| Crystal | Space group | Method | G-modulus [GPa] | Young's modulus of elasticity [GPa] |
|---|---|---|---|---|
| Lu15O48TcW8 | #1 | DFT (r2SCAN) | 85 | 220 |
| As8Ga6Mg3 | #111 | DFT (r2SCAN) | 40 | 100 |
| Ca2KO12ReW2 | #15 | DFT (r2SCAN) | 27 | 71 |
| Mo2ScW | #129 | DFT-PBEsol | 82 | 208 |
| Bi2Ru2O7 | Fd-3m | DFT-PBEsol | 100 | 256 |
| CsN3O3Pa2Th | #12 | r2SCAN+rVV10 | 37 | 97 |
| CsCu2PaSe4 | #12 | DFT (r2SCAN) | 15 | 38 |
| rock-salt magnesium sulfide | - | DFT (r2SCAN) | 58 | 139 |
| CsRbNi9In11 | R3m | r2SCAN+rVV10 | 24 | 60 |
| SrLa2Al2TiO9 | P3c1 | DFT (r2SCAN) | 112 | 282 |
| Ir19Al14Si28 | I4/mmm | DFT (r2SCAN) | 79 | 209 |
| Al12Ba3S20 | #6 | DFT (r2SCAN) | 22 | 54 |
| As2CoMn | #164 | DFT (r2SCAN) | 61 | 154 |
| InRe3N6 | P6322 | DFT (r2SCAN) | 111 | 280 |
| In2Ni | #70 | DFT (r2SCAN) | 36 | 97 |
| NiGa2 | Pmm2 | DFT (r2SCAN) | 65 | 166 |